At the r2SCAN+rVV10 with HSE06 band edges level, CsICl2(12-32) on top of CuInSe2(110) shows a valence band offset of the film with respect to the substrate of -2.31 eV and a conduction band offset of the film with respect to the substrate of 0.157 eV.